First-principles data

Hf<sub>2</sub>VN<sub>3</sub> (P2/m), (001)-plane biaxial strain: +1.2% by DFT-PBEsol => d<sub>max</sub> from Hf to its first coordination shell 2.287 angstrom, ε<sub>zz</sub> (z normal to the (001) plane) -0.961 %
HfWO<sub>5</sub> (Pmn2<sub>1</sub>), at p = 2.5 GPa by DFT-PBE => d<sub>max</sub> from Hf to its first coordination shell 2.114 angstrom, relative change in volume ΔV/V<sub>0</sub> -1.512 %
Hf<sub>3</sub>ZrSe<sub>8</sub> (C2/m), (100)-plane biaxial strain: +1% by r2SCAN+D3(BJ) => d<sub>max</sub> from Hf to its first coordination shell 2.673 angstrom, ε<sub>zz</sub> (z normal to the (100) plane) -0.451 %
HfMoCN (Pm), (001)-plane biaxial strain: +1.5% by DFT-PBEsol => d<sub>max</sub> from Hf to its first coordination shell 2.295 angstrom, ε<sub>zz</sub> (z normal to the (001) plane) -1.240 %
hafnium zirconate (C2/m), (010)-plane biaxial strain: +0.5% by DFT-PBE => d<sub>max</sub> from Hf to its first coordination shell 2.218 angstrom, ε<sub>zz</sub> (z normal to the (010) plane) -0.452 %
HfTiZr2S8 (C222), -1.5% biaxial strain in the (100) plane by DFT-PBE => d<sub>max</sub> from Hf to its first coordination shell 2.550 angstrom, ε<sub>zz</sub> (z normal to the (100) plane) 1.252 %
HfZrTi2Si4 (Pmmm) by DFT-r2SCAN => d<sub>max</sub> from Hf to its first coordination shell 2.931 angstrom
HfTi<sub>3</sub>O<sub>8</sub> (Cm), (100)-plane biaxial strain: -1% by DFT-PBE => d<sub>max</sub> from Hf to its first coordination shell 2.324 angstrom, ε<sub>zz</sub> (z normal to the (100) plane) 0.990 %
HfZr (Cmmm) by DFT-PBE => d<sub>max</sub> from Hf to its first coordination shell 3.204 angstrom